Simulation summary

gaseous CoCp(py), name: (cyclopentadienyl)(pyridine)cobalt by ωB97X-D3(BJ) -> shortest Co-C distance (center to ligand) 2.118 Å, longest Co-C distance (center to ligand) 2.198 Å, Co-N distance 1.988 Å, Cp-Co-N angle 148 degrees
gaseous CoCp(PF3)⁺, quartet, cation of: (cyclopentadienyl)(trifluorophosphine)cobalt by ωB97X-D3(BJ) (remark: a ground state's spin is unsure) -> shortest Co-C distance (center to ligand) 2.115 Å, longest Co-C distance (center to ligand) 2.239 Å, Co-P distance 2.308 Å, Cp-Co-P angle 137 degrees